First-principles data

crystal	case	method	remark	E_act [eV]	activation energy of the reverse reaction [eV]
otherwise clean GaAs(001)-β2(2×4)	reaction Ga(CH3)2* → GaCH3* + CH3* (decomposition of an adsorbed fragment; the group's CH3 moves to a surface Ga atom that is two bonds from its site, and its Ga atom bonds to a surface As atom that is bonded to its site) at a threefold atom at the trench's edge and the dimer atom that it bears (Ga-CH3 and As-Ga(CH3)2), 2.55 nm² cell	r2SCAN+rVV10	this method missed its lab check on barriers; the surface rearranged as it relaxed	1.20	0.85